Computed values

Task: estimate the HSEsol result for the (Mg_{Ga}–Sn_{Ga}) defect complex in beta-gallium sesquioxide [No. 12] (ground-state structure at each charge state q) (remark: not checked against measurements).
Answer: minimum principal component of the elastic dipole tensor for q = 0 (positive = expansive) 9.1 eV, middle principal value of the elastic dipole tensor Pij at q = 0 (positive = expands the crystal) 10.5 eV and largest principal value of the elastic dipole tensor in charge state 0 (positive for lattice expansion) 11.4 eV

Task: estimate the HSE result for the (Al_{Zr}–Ta_{Hf}) defect complex in ordered Hf0.5Zr0.5O2 [No. 7] (ordered alloy, lowest-energy configuration for each charge state) (remark: the supercell may bias an open shell's anisotropy; not checked against measurements).
Answer: lowest eigenvalue of the elastic dipole tensor in charge state -1, with the Fermi level at the VBM (positive for lattice expansion) -13.4 eV, second-largest principal value of the elastic dipole tensor Pij at q = -1 with the Fermi level at the valence band edge (positive sign for expansion) -6.8 eV and highest elastic dipole principal value for the defect with charge -1, Fermi level at the top of the valence band (expansion positive) -0.6 eV